DFT results

HSE gives near-interface N vacancy in Al2SiO5/GaN(0001) (1.5 Å into the GaN from interface 1, the Ga face, (0001), of GaN against Al2SiO5, at a site bonded to 4 Ga) (remark: one site in one model; a metastable level; the defect moves or rebonds away from this site; includes a wider rearrangement of the stack; not converged with the cell's size; this method missed its lab check) a transition level above valence band of amorphous Al2SiO5 (+2/+1) of 2.86 eV and a transition level below conduction band of amorphous Al2SiO5 (+2/+1) of 2.85 eV.